r2SCAN on r2SCAN+rVV10 geometries gives intact adsorbed HI on Ir(111), with a quarter layer of O in fcc hollows (2×2) (coverage 0.98 per nm²) (remark: at best metastable, as a reacted form is lower) a work function of the adsorbate-covered surface of 4.98 eV.
r2SCAN on r2SCAN+rVV10 geometries gives intact adsorbed SiF4 on clean (001)-oriented C54 TiSi<sub>2</sub> surface (coverage 0.64 per nm²) (remark: the thin slab distorts; the surface is metastable, as it has a lower form; a bond of the surface opens) a work function of the adsorbate-covered surface of 4.40 eV.
r2SCAN on r2SCAN+rVV10 geometries gives intact adsorbed imidazole on Ru(0001)-(2×2) with 0.25 ML of O in hcp sites (coverage 0.99 per nm²) a work function of the adsorbate-covered surface of 3.43 eV.
r2SCAN on r2SCAN+rVV10 geometries predicts that reacted F2 (split into 2 × F (on Ti)) on O/TiN(111) (1 ML in bulk-continuation N sites, 1/3 of the O present as OH) (coverage 1.08 per nm²) (remark: an idealized termination; other products may be lower) has a work function of the adsorbate-covered surface of 4.54 eV.